{"compound": "an antiparallel bilayer of HfS2 midway between AbC AcB and AbC BaC stacking", "system": "under a vertical pressure of 1 GPa, sites lettered from the bottom, anions in capitals", "method": "r²SCAN+rVV10", "remark": "not checked against measurements", "energy (enthalpy) with respect to AbC AcB stacking [meV per unit cell]": 17.42, "interlayer distance between facing atomic planes [Å]": 3.035}
{"compound": "two-layer ZrSe2 in antiparallel alignment with one layer translated half the way from AbC AcB to AbC BaC stacking", "system": "at 1 GPa vertical pressure, sites listed from the bottom up, capitals for anions", "method": "LDA", "remark": "not checked against measurements; rough, as the gap is nearly or fully closed", "energy (enthalpy) with respect to AbC AcB stacking [meV per unit cell]": 17.74, "interlayer distance between facing atomic planes [Å]": 2.895}
{"compound": "double-layer PtSe2 with a 180° interlayer rotation and atomic planes stacked AbC CbA from bottom to top", "system": "at 2 GPa vertical pressure, sites listed from the bottom up, capitals for anions", "method": "LDA", "remark": "not checked against measurements", "energy (enthalpy) with respect to AbC AcB stacking [meV per unit cell]": 281.94, "interlayer distance between facing atomic planes [Å]": 3.402}